First-principles data

When Mn (manganese) [#12] is calculated with r2SCAN, the heat of formation is 0.01 eV per atom. In experiments on Mn (β, P4332), the formation enthalpy is 2 kJ/mol (298 K).
We ran r2SCAN+rVV10 on LiTl3Pa2Se6 [#12] and found that its heat of formation is -1.15 eV per atom.
We ran r2SCAN on Ti2CrAg [P4/mmm] and found that its heat of formation is 0.04 eV per atom.
We ran r2SCAN on BaAg10Zn2 [#69] and found that its heat of formation is -0.09 eV per atom.
When C14H13AgN2O10 [P-1] is calculated with r2SCAN+rVV10, the heat of formation is -0.56 eV per atom.
When Ba4GaI2Br [#10] is calculated with r2SCAN+rVV10, the heat of formation is -1.42 eV per atom.
We ran r2SCAN on Ni2Sn3 [#194] and found that its heat of formation is -0.16 eV per atom.
We ran r2SCAN on Ba6Bi2Te3O18 [#71] and found that its heat of formation is -2.15 eV per atom.
We ran r2SCAN on V5Cr4Ru [#123] and found that its heat of formation is -0.10 eV per atom.
We ran r2SCAN on SrCoRhAs2 [#119] and found that its heat of formation is -0.75 eV per atom.
When Ba2YNpO6 [#12] is calculated with r2SCAN+U, the heat of formation is -3.48 eV per atom.
We ran r2SCAN on Ba3AlSb2O9 [P-3m1] and found that its heat of formation is -2.51 eV per atom.
When Zr5Nb2 [#139] is calculated with r2SCAN, the heat of formation is 0.07 eV per atom.
We ran r2SCAN on Mg3Ir2PtIn3 [#189] and found that its heat of formation is -0.42 eV per atom.
When Cs2Li2CdF6 [#12] is calculated with r2SCAN, the heat of formation is -2.86 eV per atom.
When Zr3Mn8Si [#8] is calculated with r2SCAN, the heat of formation is -0.11 eV per atom.
When BaSr2CaZn [P4/mmm] is calculated with r2SCAN, the heat of formation is -0.04 eV per atom.
When Co2NiAl3 [#123] is calculated with r2SCAN, the heat of formation is -0.58 eV per atom.
When Fr2Pa2S5 [#64] is calculated with r2SCAN+rVV10, the heat of formation is -1.81 eV per atom.
When Ca2Ni3Ga [#194] is calculated with r2SCAN, the heat of formation is -0.26 eV per atom.
When Mn2Pt9Bi [P4/mmm] is calculated with r2SCAN, the heat of formation is -0.35 eV per atom.
We ran r2SCAN on Zr3Cu4Si4 [#71] and found that its heat of formation is -0.62 eV per atom.
We ran r2SCAN on SrMgAu2 [#62] and found that its heat of formation is -0.72 eV per atom.
When La2Ti3VO10 [#21] is calculated with r2SCAN+U, the heat of formation is -3.36 eV per atom.